I4/mcm Mo2B(101) on Fm-3m TaN(100) by r²SCAN+rVV10 → work of separation 3.69 J/m², shortest distance across 2.06 Å, contact potential 1.07 eV
Cu (111) coating on La2SiO5 (100) by r²SCAN+rVV10 (remark: this method failed a lab check: a work of adhesion's change between two substrates) → work of separation 0.910 J/m², work of adhesion (at most twice the metal's surface energy) 0.907 J/m², contact angle 121 degrees
P-6m2 WN (10-12) on top of F-43m ZnSe (100) by r²SCAN+rVV10 (remark: this method failed a lab check: work of separation) → work of separation 2.55 J/m²
I-43d Th3Sb4 (110) on top of F-43m BeS (110) by r²SCAN+rVV10 → work of separation 0.790 J/m², shortest distance across 2.40 Å, interface dipole 0.0402 eV